GGA-PBEsol predicts that Ba2NF (R-3m) ((0001)-plane biaxial strain: +2.4%) (remark: doubtful) has a mean high-frequency relative permittivity of 5.413 and a directionally averaged long-wavelength refractive index of 2.326.
GGA-PBEsol gives VP (vanadium phosphide) (Pnma) (remark: doubtful) a room-temperature resistivity of 56.2 μΩ cm.
HSE12 gives ZrGe (zirconium monogermanide) (Cmcm) ((001)-plane biaxial strain: -3%) a softest optical mode frequency at q = 0 (negative if unstable) of 107.2 cm⁻¹.
GAM predicts that RhV (Cmmm) (remark: without LO-TO splitting) has a highest phonon wavenumber at q = 0 (without LO–TO splitting) of 294 cm⁻¹.